DFT results

Crystal	Symmetry	Case	Functional	Remark	Result
amorphous phase of In-Ga-Zn-O with 2:1:1 cation stoichiometry	-	O atom (bonded to 1 In, 1 Ga and 1 Zn; 3.24 Å from the defect) at interstitial H (charge +1; as a hydroxyl; nearest metals In at 2.4 Å, In at 2.5 Å, Ga at 2.6 Å, In at 2.8 Å and In at 3.0 Å)	DFT-r2SCAN	such values missed their lab check; a learned potential made the glass	NQCC C_Q for ¹⁷O 4.56 MHz; quadrupolar asymmetry parameter η_Q 0.50
SiH3 on the Si-terminated TiSi2(111) slab (Strukturbericht C54, initial Ti adatom density 17.6 per nm²)	-	1.36 nm² of surface per periodic cell	r2SCAN+rVV10//rev-vdW-DF2	the same calculation in rev-vdW-DF2 missed its lab check on clean surfaces; the program warned about an electronic state; an adsorbed state may be short-lived	formation energy relative to SiH4(g) and H2(g) -2.18 eV; coverage-induced change in adsorption energy from the clean surface (positive if weaker) -1.75 eV
diamond cubic Si	Fd-3m	B on Si's site next to interstitial Si, charge 0, spin 1/2, about Cs symmetry, nucleus: Si with 4 Si at 2.32 to 2.38 Å, 4.58 Å from the atom with the most spin	DFT-HSE06	this charge is never the stable one	N↑ − N↓ in the atom's Voronoi cell 0.034 electrons; spin-up minus spin-down p occupation in the atom's PAW sphere 0.007 electrons; d-projected spin magnetization within the atom's PAW sphere 0.003 electrons
AlRh	Pm-3m	free-standing (110) nanofilm (thickness 0.63 nm), slab of 3 atomic layers, ordered O adlayer (8 atoms/nm²) on the top surface, 300 K, transport along [001]	PBEsol on rescaled r2SCAN geometries	not checked against measurements	ballistic Landauer conductance per unit width at μ − E_F = -0.2 eV 6.43 G₀/nm; ballistic Landauer conductance per unit width at μ − E_F = -0.1 eV 5.79 G₀/nm; ballistic Landauer conductance per unit width at μ − E_F = +0.1 eV 5.87 G₀/nm; ballistic Landauer conductance per unit width at μ − E_F = +0.2 eV 6.06 G₀/nm
α-quartz SiO2	-	vacancy–carbon complex (VO–CSi), defect charge of -2	DFT-r2SCAN	such values missed their lab check; the frozen core may make Si's shifts 10 to 20% too large	initial-state Si 2p BE shift vs. pristine bulk (one atom, 1.8 Å from defect center) -2.61 eV; initial-state Si 2p BE shift vs. pristine bulk (one atom, 2.9 Å from defect center) -1.63 eV; initial-state Si 2p BE shift vs. pristine bulk (one atom, 3.1 Å from defect center) -1.57 eV; initial-state Si 2p BE shift vs. pristine bulk (one atom, 3.8 Å from defect center) -3.15 eV; initial-state Si 2p BE shift vs. pristine bulk (one atom, 4.0 Å from defect center) -1.35 eV
hydroxylated rutile SnO2(110), with 4.7 terminal OH and 4.7 bridging OH per nm²	-	inhibitor layer of butanethiol (bound by BuSH + OH* → C4H9S* + H2O), cell footprint 1.29 nm²	rev-vdW-DF2//r2SCAN+rVV10	r2SCAN+rVV10 missed its lab check on layers' densities and losses; this layer may not form	saturation uptake per unit area, until sites run out or further molecules gain over 0.5 eV less than the first 3.1 molecules per nm²
amorphous phase of In-Ga-Zn-O with 10:1:1 cation stoichiometry	-	Ga atom (bonded to 4 O; 2.35 Å from the defect) at interstitial H (charge +1; as a hydroxyl; nearest metals Ga at 2.4 Å, In at 2.6 Å, In at 2.9 Å, In at 3.1 Å and In at 3.3 Å)	DFT-r2SCAN	not checked against measurements; a learned potential made the glass; includes a lasting rearrangement of the glass; without the cell's charged background, about 0.2 eV higher per unit of positive charge; with the core hole its sign may differ	initial-state ΔBE(Ga 1s) vs. the Ga mean in the defect-free film -0.14 eV; Ga 1s BE shift (initial state only, same atom, defective minus pristine) -0.03 eV
Cu2O(100) with 5.6 bridging OH/nm² (model of native copper oxide)	-	reaction [C6H6N]* + Ru(EtCp)2 → EtCp* + [C6H6N]Ru(EtCp) (Ru(EtCp)2 = bis(ethylcyclopentadienyl)ruthenium) at a full inhibitor layer of aniline (bound by aniline + OH* → C6H6N* + H2O; 4.2 per nm²), less one molecule per cell,, 1.43 nm² supercell, gas pressure 10 Pa	transition-state theory on optB88-vdW//r2SCAN+rVV10	not checked against measurements; a surface atom is drawn up, over an unknown barrier; from a constrained structure, not a true saddle; with estimated vibrations	log10(k/s⁻¹) from the adsorbed state at 250 °C -33.1
amorphous Al2O3 on amorphous InGaZn4O7	-	O atom (bonded to 2 Al at 1.83 to 2.03 Å and 2 Zn at 1.96 to 2.00 Å; bonded to the added Al; 0.6 Å into the amorphous InGaZn4O7 from the interface) at Al on Zn's site with added H (charge +2; 2.2 Å into the amorphous InGaZn4O7 from the interface) in a stack	r2SCAN ΔSCF on HSE06 geometries	atoms' shifts narrowly missed their lab check; one small model of the interface; includes a wider rearrangement of the stack	O 1s binding energy shift relative to the average inside the defect-free amorphous InGaZn4O7 1.34 eV
zincblende GaP	F-43m	cobalt interstitial (Co_i)	DD-RSH-CAM	-	nearest-neighbour Co–P distance, charge state +2 2.39 angstrom; nearest-neighbour Co–Ga distance, charge state +1 2.49 angstrom
the gas-phase dissociative ionization e⁻ + ZrHF3 → ZrF3⁺ + H + 2 e⁻	-	-	B2GP-PLYP-D3(BJ)//ωB97X-D3(BJ)	not checked against measurements	thermodynamic threshold energy at 0 K 11.00 eV
2H-MoTe2	P6_3/mmc	tin at the tellurium position (SnTe)	DFT-HSE06	-	most positive stable charge 0.00 e
rutile GeO2	P42/mnm	N on O's site, neutral, 1 unpaired electron, 1e20 defects/cm³	PBEsol (partly with r2SCAN force constants) + T-matrix and Boltzmann transport	the same calculation in r2SCAN missed its lab check; leaves out scattering by the defect's spin or reorientation	mean phonon-defect scattering rate at 1.5 THz (force-constant perturbation only) 0.055 ns⁻¹; mean phonon-defect scattering rate at 2 THz (force-constant perturbation only) 0.18 ns⁻¹; mean phonon-defect scattering rate at 3 THz (force-constant perturbation only) 1.1 ns⁻¹; mean phonon-defect scattering rate at 4 THz (force-constant perturbation only) 6.5 ns⁻¹; mean phonon-defect scattering rate at 6 THz (force-constant perturbation only) 12 ns⁻¹; mean phonon-defect scattering rate at 8 THz (force-constant perturbation only) 8.8 ns⁻¹
titanium-doped HfO2 in the polar Pca2_1 phase, Ti on 6.25% of cation sites	-	ε_xx = ε_yy = -3% referred to the polar phase's (111) plane, this phase's own lowest-energy orientation, one SQS realization, Hf30Ti2O64	DFT-r2SCAN	not checked against measurements	shortest pseudocubic lattice parameter 4.968 angstrom; intermediate axis length of the pseudocubic unit cell 4.987 angstrom; longest cell edge in the pseudocubic setting 5.168 angstrom
Ta(CH3)3* → Ta(CH3)2* + CH3* on Si-terminated TaSi2(10-12)	-	-	harmonic transition-state theory on RPBE//rev-vdW-DF2	-	log10 k_b (s⁻¹ per site, unit coverages) at 300 °C 4.7
gaseous SiMe3(CH2tBu)	-	name: trimethyl(neopentyl)silane	ωB97M-V without VV10//ωB97X-D3(BJ)	-	μ 0.06 D
Mg3Pd	P63cm	r2SCAN structure	PBEsol + Boltzmann transport with a constant mean free path	not checked against measurements	[ρ(B) − ρ(0)]/ρ(0) (orbital, B ⊥ J, mean of three axes, Bλ = 100 T nm) 11 %; [ρ(B) − ρ(0)]/ρ(0) (orbital, B ⊥ J, mean of three axes, Bλ = 1000 T nm) 170 %; ordinary (orbital) longitudinal magnetoresistance averaged over three axes at a field–mean-free-path product of 100 T nm 5.6 %; ordinary (orbital) longitudinal magnetoresistance averaged over three axes at a field–mean-free-path product of 1000 T nm 50 %
tetragonal (P42/nmc) Hf0.5Zr0.5O2 with Ce on 12.5% of the cation sites	-	clamped to the polar phase's (111) plane at 0% biaxial strain, in its own lowest orientation, one quasi-random Hf14Zr14Ce4O64 cell	DFT-r2SCAN	not checked against measurements; the tetragonal cell is distorted, and is tetragonal only on average	shortest pseudocubic lattice parameter 5.128 angstrom; intermediate axis length of the pseudocubic unit cell 5.144 angstrom; longest cell edge in the pseudocubic setting 5.243 angstrom
O-deficient, Y-doped monoclinic ZrO2 (P21/c), 6.25% of cation sites holding Y and 1.56% of O sites empty for charge neutrality	-	ε_xx = ε_yy = -3% referred to the polar phase's (001) plane, this phase's own lowest-energy orientation, one SQS realization, Zr30Y2O63	r2SCAN+rVV10	not checked against measurements	mean static dielectric constant at fixed strain 18.5; out-of-plane static permittivity at fixed strain, long axis along the film normal and twofold axis in plane 16.1; ε_∞ (mean) 4.80; lowest principal static dielectric constant at constant strain 15.9; intermediate principal value of the clamped static dielectric tensor 19.1; ε_max^S (static, largest principal value) 20.5
monoclinic HfO2	P21/c	interstitial F next to interstitial H, charge +1, C1 symmetry, atom: the defect's H, with 1 O and 1 Hf as neighbours	DFT-r2SCAN	-	bond angle θ(O-H-Hf) 66 °; H···O distance to the nearest acceptor that the O–H bond points toward 1.85 angstrom; O···O distance to the nearest acceptor that the O–H bond points toward 2.5 angstrom; O-H···O angle to the nearest acceptor that the O-H bond points toward 122 °
antipolar o-Hf0.5Zr0.5O2 (001) film (Pbca, freestanding, 6 cation layers thick)	-	Miller indices referred to a 10.0 × 5.2 × 5.1 Å cell, alternating Hf and Zr planes, 5 H2O adsorbed per 53 Å² cell on each surface	r2SCAN+rVV10	the same calculation in HSE06 missed its lab check; some molecules are loosely bound and turn easily; sensitive to the arrangement of H; the k-mesh can miss a band edge	ionisation energy from the bulk band edge (mean of both faces) 6.55 eV
a-InGaO (In:Ga = 1:1)	-	O atom (bonded to 1 In and 2 Ga at 1.85 to 2.09 Å) (the higher in coupling of 2 such), pristine, quenched model 4	r2SCAN with semicore states	such values missed their lab check; a learned potential made the glass	NQCC C_Q for ¹⁷O 5.10 MHz
bare Ru(0001)	-	C atom (in C14H17Ru; bonded to 3 H and C) of the adsorbed product of the step Ru(EtCp)2 → C14H17Ru* + H* (Ru(EtCp)2 dissociates at a C-H bond of an ethyl's CH3), coverage 0.99 per nm²	RPBE ΔSCF on r2SCAN+rVV10 geometries	its lab check passed, but had no case like this; the product may have lower forms; the hole is probably overscreened in this small cell; a charge-transfer final state, so the main line may lie higher	BE(C 1s) relative to the Fermi edge with single-line experimental calibration 285.91 eV
otherwise H-covered 4H-SiC(000-1)	-	reaction SiCl2(g) → SiCl2* (addition to dangling bonds; the Si atom bridges the two sites) at two neighbouring top atoms (bare C and bare C), cell cross-section 0.98 nm² parallel to the surface	rev-vdW-DF2//r2SCAN+rVV10	not checked against measurements	energy of the product relative to the separated reactants -3.92 eV